According to RPBE, the Σ3 (112) symmetric tilt grain boundary about the [1-10] axis in CsCl-type RuAl, with W substituting for Ru (GB solute coverage = 1.15 atoms nm⁻²) (remark: not checked against measurements) has a ΔE_seg, most stable site, referenced to the like site in bulk RuAl (negative for binding) of -0.66 eV.